DFT results

[DFT-r2SCAN] Pb4IF7 (space group Cmcm, No. 63): r2SCAN gap without the coupling = 3.44 eV
[DFT-HSE06] Cs4IrO4 (space group I4/m, No. 87): calculated band gap = 2.3 eV
[DFT-r2SCAN] Ag2VF7 (space group C2/c, No. 15): mean electron effective mass = 35.00 electron masses
[r2SCAN+U] Ba3CoSb2O9 (space group P-3m1, No. 164): electrons per atom (filled shells, Ba 5p) = 5.9, band centre from the valence band top (filled shells, Ba 5p) = -10.71 eV, electrons per atom (filled shells, Co 3d) = 7.2, band centre from the valence band top (filled shells, Co 3d) = -2.56 eV, electrons per atom (filled shells, Sb 5s) = 0.7, band centre from the valence band top (filled shells, Sb 5s) = -8.54 eV
[r2SCAN+rVV10] Ca3PbCl8 (space group R-3m, No. 166): mean Bader charge (Ca) = 1.61 e, mean Bader charge (Pb) = 1.33 e, mean Bader charge (Cl) = -0.77 e
[r2SCAN+U] ZnNiCoF6 (space group P-31c, No. 163): bulk over shear modulus = 2.62, longitudinal sound speed = 5.92 km/s, transverse sound speed = 2.98 km/s, mean sound speed = 3.34 km/s, Debye temperature = 445 K, minimum lattice thermal conductivity = 1.3 W/(m K)
[DFT-r2SCAN] SrSc2Ga4 (space group Immm, No. 71): mean interband ε2 from 800 to 2500 nm = 24
[DFT-HSE06] MgZnSe2 (space group R3m, No. 160): calculated least direct gap = 2.77 eV, calculated band gap with spin-orbit coupling = 2.63 eV, calculated least direct gap with spin-orbit coupling = 2.63 eV
[DFT-r2SCAN] BaGaAl3 (space group I4mm, No. 107): quadrupole coupling size (Ga) = 0.791 MHz, highest NQR line (Ga) = 0.395 MHz
[DFT-r2SCAN] Rb2Ca2O3 (space group P2_1/c, No. 14): electron density of states mass = 0.41 m_e, effective density of conduction states at 300 K = 6.7e+18 per cm³, distance to the next conduction band = 1.78 eV, hole mass = 8.0 m_e, hole density of states mass = 15 m_e, effective density of valence states at 300 K = 1.5e+21 per cm³
[r2SCAN shifted to the HSE06 gap] Rb2MoO3(SeO3) (space group Pnma): refractive index at long wavelengths = 1.85, electronic permittivity = 3.44, refractive index at 589 nm = 1.90, birefringence at long wavelengths = 0.061, birefringence at 589 nm = 0.068, Abbe number = 27
[DFT-r2SCAN] RbCaInF6 (space group Imma): formation energy = -3.3 eV per atom
[DFT-r2SCAN] FeNi6Zn (space group P4/mmm, No. 123): volume = 11 Å³ per atom
[r2SCAN+U shifted to the HSE06 gap] NiCo3(PO4)4 (space group Pm, No. 6): refractive index at long wavelengths = 2.19, electronic permittivity = 4.78, refractive index at 589 nm = 2.49, birefringence at long wavelengths = 0.389, birefringence at 589 nm = 0.743, onset of direct absorption at 1 per μm = 1.70 eV
[r2SCAN+rVV10] LuGeTe3 (space group P-31m, No. 162): nearest neighbours (Ge–Ge) = 2.40 Å, nearest neighbours (Ge–Te) = 2.59 Å, nearest neighbours (Lu–Te) = 3.05 Å
[DFT-r2SCAN] Ni5Pt (space group Cm, No. 8): nearest neighbours (Ni–Ni) = 2.39 Å, nearest neighbours (Ni–Pt) = 2.55 Å
[DFT-r2SCAN] K2NaLiO2 (space group Ibam): formation energy = -1.4 eV per atom
[r2SCAN+rVV10] indium monoarsenide (InAs) (space group P4_2/mnm, No. 136): formation energy = -0.3 eV per atom [lab value: InAs (zincblende, F-43m): formation enthalpy = -0.299 eV/atom (300 K)]
[r2SCAN+rVV10] Li2CaNpCl8 (space group P-1): sizes of spin moments (with spin-orbit coupling, Np) = 2.71 μB, net spin moment (with spin-orbit coupling) = 2.87 μB per formula unit
[DFT-r2SCAN] LiRaGaF6 (space group P312, No. 149): hole mass (in the ab plane) = 4.4 m_e, hole mass (along c) = 3.9 m_e
[r2SCAN+rVV10] Cs2Ag2Ni(SCN)6·2H2O (space group P2_1/c, No. 14): mean Bader basin volume (H) = 1.9 Å³, mean Bader basin volume (S) = 26.6 Å³
[DFT-r2SCAN] SrIn6Sn (space group Cmmm): calculated band gap = 0.0 eV
[DFT-r2SCAN] Sc2Sn (space group Pnma, No. 62): volume = 23 Å³ per atom
[r2SCAN+rVV10] HfTeS (space group C2/m, No. 12): calculated band gap with spin-orbit coupling = 0.00 eV
[r2SCAN+U] Li6Mn5O10 (space group Cm, No. 8): nearest neighbours (Li–O) = 1.85 Å, nearest neighbours (Mn–O) = 1.89 Å
[DFT-r2SCAN] Nb2Pd9Te (space group P4/mmm, No. 123): wavelength (dip in reflectance) = 470 nm, reflectance (dip in reflectance) = 55 %
[DFT-r2SCAN] ScTa2Pt9 (space group P4/mmm): absorption of a small sphere in water (400 to 700 nm) = 6.5 μm²/μm³, absorption of a small sphere in water (700 to 1350 nm) = 2.4 μm²/μm³
[r2SCAN+rVV10] C8H4Cl12CuN6 (space group P-1, No. 2): field gradient Vzz (Cu) = 3.27 ×10²¹ V/m², field gradient's asymmetry (Cu) = 0.42, quadrupole coupling size (Cu) = 17.4 MHz, highest NQR line (Cu) = 8.94 MHz
[DFT-r2SCAN] YSc2MgRh4 (space group R-3m, No. 166): interband ε2 (0.5 eV) = 46, interband ε2 (0.75 eV) = 56, interband ε2 (1 eV) = 51, interband ε2 (1.25 eV) = 31, interband ε2 (1.5 eV) = 19, interband ε2 (2 eV) = 11
[r2SCAN+rVV10] NaC10NF14 (space group P-1, No. 2): elastic constant (C44) = 4.0 GPa, elastic constant (C55) = 7.2 GPa, elastic constant (C66) = 5.9 GPa, elastic constant (C14) = 0.3 GPa, elastic constant (C15) = 1.3 GPa, elastic constant (C16) = 5.3 GPa
[r2SCAN+rVV10] Ba2SrThTe7 (space group Imm2, No. 44): mean Bader basin volume (Ba) = 28.9 Å³, mean Bader basin volume (Sr) = 20.7 Å³, mean Bader basin volume (Th) = 23.1 Å³, mean Bader basin volume (Te) = 44.1 Å³
[r2SCAN with spin–orbit coupling] Rb2MnTe2 (space group Ibam, No. 72): magnetic anisotropy constant = 0.052 MJ/m³, magnetic anisotropy energy = 0.063 meV per magnetic atom